Simulation summary

compound  symmetry  system  theory  remark  result
amorphous InGaZnO4 quenched at 3 K/ps  -  O atom (neighbours Ga at 1.86 Å (which has 5 O), In at 2.10 Å (5 O), In at 2.10 Å (5 O); 2.57 Å from the defect) at an O vacancy (charge 0; the missing O was bonded to 3 In and 1 Zn; nearest metals In at 1.4 Å, In at 2.0 Å, In at 2.7 Å, Zn at 2.7 Å and Ga at 3.1 Å)  r2SCAN with half a core hole  such values missed their lab check; a learned potential made the glass; it may ionize in a larger cell  O K-edge NEXAFS onset shift referenced to the same atom without the defect -0.34 eV; centre-of-gravity shift of the O K-edge absorption spectrum with respect to the same atom in the defect-free cell -0.22 eV
HfO2  No. 29  Zr_Hf-C_O pair, charge -1, spin 1/2, on the O site with 4 Hf at a mean 2.18 Å, about C1 symmetry, nucleus: Hf with 7 O at 2.04 to 2.25 Å, 4.22 Å from the atom with the most spin  HSE06 hybrid DFT  this charge is never the stable one; the electron may be partly the host's own; the isotropic part lacks core polarization  ¹⁷⁷Hf A-tensor eigenvalue of smallest magnitude 8.77 MHz; intermediate-magnitude principal value of the ¹⁷⁷Hf hyperfine tensor 9.30 MHz; ¹⁷⁷Hf principal hyperfine coupling constant (largest in magnitude) 10.8 MHz
bilayer of GaSe-type In2SSe (S-In-In-Se from the bottom) in AbbA CaaC stacking  -  stacking sequence read from the bottom up, capital letters denote anions  rev-vdW-DF2  not checked against measurements  calculated bandgap 1.07 eV
added Be atom in a-Ta75Si25  -  seeded in the largest open-volume sites and relaxed, site-averaged  RPBE on r2SCAN geometries  the same calculation in r2SCAN missed its lab check; a learned potential made the glass; single hops understate the barrier to diffusion  lowest barrier for a single hop 1.12 eV; solution energy at the saddle point of the lowest-barrier hop, relative to bulk Be 1.24 eV
added Sb atom in a-Pd80Si20  -  seeded in the largest open-volume sites and relaxed, site-averaged  r2SCAN meta-GGA  this method missed its lab check; a learned potential made the glass; single hops understate the barrier to diffusion  lowest barrier for a single hop 0.87 eV
bare (110) face of InP  -  C atom (bonded to 3 H and N; one of 8 alike) of intact adsorbed Hf(NMe2)4, coverage 0.68 × 10¹⁴ cm⁻²  PBEsol ΔSCF on r2SCAN+rVV10 geometries  its lab check passed, but had no case like this  E_B(C 1s) (adsorbate-free surface E_vac = 0, calibrated to one experimental line) 290.33 eV
the reaction RuF5* → RuF4* + F* on Ru(0001) precovered with 15.7 Zn per nm²  -  1.02 nm² cell  harmonic transition-state theory on r2SCAN+rVV10//rev-vdW-DF2  the same calculation in rev-vdW-DF2 missed its lab check on clean surfaces' barriers; may be too fast, as any rise to the separated fragments isn't counted  reactive sticking coefficient at 300 °C (log10) 0.0
4-cation-layer (0001) free-standing slab of La2O3 in the hexagonal P-3m1 phase  -  indices based on a 3.9 × 3.9 × 6.1 Å unit cell, 2×2 supercell, coverage of 3 HCl per 53 Å² on each side  r2SCAN+rVV10  not checked against measurements; the film left that phase as it relaxed, and what it became depends on the search; the phase may yet survive in DFT; sensitive to the arrangement of H; the k-mesh can miss a band edge  E_vac − E_VBM at the surface with the higher E_vac 6.77 eV; IE (lower-E_vac face) 6.67 eV; electron affinity (EA) at the higher-vacuum-level face 2.91 eV; E_EA on the low-vacuum-level side of the slab 2.81 eV; calculated bandgap (counting any surface states) 3.86 eV
β-Ga2O3  No. 12  Zn_Ga-Al_Ga pair, charge 0, spin 1/2, on the Ga site with 4 O at a mean 1.84 Å and the Ga site with 6 O at a mean 2.00 Å, about C1 symmetry, nucleus: O with 1 Ga at 1.91 Å, 1 Al at 1.96 Å and 1 Zn at 2.03 Å, with the most spin  r2SCAN on HSE06 geometries  -  quadrupolar coupling constant χ of oxygen-17 -7.76 MHz; Voronoi spin population of the atom 0.615 electrons
SiO2/Si0.75Ge0.25(110) strained to Si  -  Si dangling bond (backed by three Si, a centre of the Pb family) near the interface, 0.7 Å into the Si0.75Ge0.25 from interface 2, total charge -1, reaction: Si-H + H in a bond of the channel → bare Si + H2  HISS  one path at one site in one model; the bonds that change differ from those named; the same calculation in HSE06 missed its lab check  energy of the initial state relative to the neutral dangling bond alone, H2 in the gas and an electron at the conduction edge of Si0.75Ge0.25 0.73 eV; energy of the final state relative to the neutral dangling bond alone, H2 in the gas and an electron at the conduction edge of Si0.75Ge0.25 0.53 eV
otherwise H-covered diamond(111)  -  reaction Br* + H* → HBr(g) (recombinative desorption) at two neighbouring top atoms (C-Br and C-H), slab area 0.88 nm² per cell  HSE06-D3(BJ)//r2SCAN+rVV10  a structure isn't fully relaxed; its k-points omit Γ, so the gap may be too wide  calculated electronic gap of the thin slab model with its surface states following the reaction and release of any volatile product 2.77 eV; E_HOMO − E_vac of the slab after the reaction step with any gaseous product removed -4.34 eV; E_LUMO of the reacted slab vs. vacuum (any gas-phase product removed) -1.57 eV
SiH2CH3 on CH3-covered, Si-terminated CoSi2(111) (CH3 coverage 5.4 nm⁻²)  -  cell cross-section 1.12 nm^2  optB88-vdW//rev-vdW-DF2  the same calculation in rev-vdW-DF2 missed its lab check on clean surfaces; the surface itself rearranges  formation energy w.r.t. CH4(g) + SiH4(g) + H2(g) -0.55 eV; shift in adsorption energy vs. the clean surface (positive if weaker) 0.03 eV
vapor-phase conversion of PtCl2(CO)2 into PtH(GeH3)Cl2(CO)2 via GeH4 oxidative addition  -  -  ωB97X-D3(BJ)  -  entropy of activation at 298 K and 1 bar (singlet pathway, from separated reactants) -124.0 J/(mol K); ZPE(TS) − ΣZPE(isolated reactants) for the singlet path 0.6 kJ/mol
gas-phase dissociation IrCp(CO)(NCMe)⁺ (rearranged) → IrCp(NCMe)⁺ (rearranged) + CO  -  NCMe: acetonitrile  ωB97M-V//ωB97X-D3(BJ)  not checked against measurements; far from the other functionals  energy of dissociation at 0 K 2.25 eV
CH3OH* → CH2OH* + H* on acac-precovered Rh(211) (1.7 acac/nm²)  -  1.78 nm² cell, acac: acetylacetonate  harmonic transition-state theory on optB88-vdW//rev-vdW-DF2  the same calculation in rev-vdW-DF2 missed its lab check on clean surfaces' barriers; the barrier may be too high, as the path starts above the reactants' lowest state; any barrier to entering the layer is left out  log10(s_r) at 300 °C, with s_r the reactive sticking coefficient without blocking by the layer -0.5
α-Al2O3  R-3c  Ca on Al's site next to Ge on Al's site, charge +2, spin 1, about C1 symmetry, nucleus: O with 3 Al at 1.86 to 1.93 Å and 1 Ca at 2.14 Å, 2.14 Å from the atom with the most spin  r2SCAN on HSE06 geometries  -  quadrupolar coupling constant χ of oxygen-17 -5.40 MHz; Voronoi spin population of the atom 0.375 electrons